Simulation summary

evGW0@r2SCAN gives NaLaTiO4 (space group P4/nmm) a computed E_g (direct) of 5.355 eV.

PBE0-1/3 predicts that Cd6SSe4Te (space group No. 8) has a computed E_g (direct) of 2.346 eV.

HSE06+BSE gives Cs2Mg2O7Si2 (space group No. 162) a refractive index n at 589 nm with electron-hole interaction of 1.905.

r2SCAN+rVV10 gives MgPb2S4Sn (space group No. 10) a computed band gap of 0.00 eV.

HSE06 gives MgCaNi2P2 (space group P-3m1) (remark: without LO-TO splitting) a maximum zone-center phonon frequency (no LO-TO splitting) of 348 1/cm.

r2SCAN gives BaCuLa2 (space group No. 99) a calculated density of 5.742 g cm⁻³, a mean nearest-neighbor separation of 3.317 Å, an a-axis length of 3.813 Å, a unit-cell parameter c of 9.520 Å and a mean bond length between the Cu site and its 13 nearest neighbours of 3.488 Å.

HSE06 gives BaKP (space group No. 216) (remark: without LO-TO splitting) a maximum zone-center phonon frequency (no LO-TO splitting) of 176 1/cm.

PET-OMAD-S (machine-learned potential) gives ordered GaAs0.8Sb0.2 (space group No. 160) a bulk elastic modulus of 58 GPa.

PBEsol predicts that NaTaF6 (space group P42/mcm) (remark: doubtful) has an average electron effective mass of 6.36 m0.

PBEsol gives AsCu3S2Se2 (space group No. 35) a mean atomic volume of 19.4 A^3/atom.

HSE06+D3(BJ) gives NaGaSTe (space group P-3m1) (on the lattice of InGaSTe) a density of states within about 0.2 eV of the Fermi energy of 0.586 states/eV per atom.

r2SCAN gives CuRuY (space group No. 74) (+2% (001) biaxial strain) (remark: without LO-TO splitting) a maximum zone-center phonon frequency (no LO-TO splitting) of 244 1/cm.